Crystal; System; Method; Remark; Segregation energy from a substitutional site in bulk Ru (negative if bound) (most stable site) [eV]
Cl-doped Σ7 (21-30)[0001] symmetric tilt grain boundary of hcp Ru; 0.61 nm² per solute atom; DFT-PBEsol; the same calculation in r2SCAN missed its lab check; -2.10